Simulation summary

fluorinated (1̄11) surface of monoclinic HfO₂ with 18.3 F atoms per nm², Cl atom (bonded to Ta; Cl-Ta 2.29 Å; one of 2 alike) of intact adsorbed TaCl5, coverage 0.76 per nm²
functional: HSE06 ΔSCF on r2SCAN+rVV10 geometries
remark: its lab check passed, but had no case like this; the surface is metastable, as it has a lower form; partly dissociated, with a bond stretched by over 18%; a bond of the surface opens
Cl 2p3/2 binding energy (referenced to the vacuum level of the adsorbate-free surface, calibrated to one measured line): 205.94 eV